When WMoPtNi in Pmmm is calculated with DFT-PBEsol, the bulk modulus is 292 GPa.
We ran DFT-r2SCAN on K3Na6AsP2 in Immm and found that its formation energy is -0.4 eV per atom.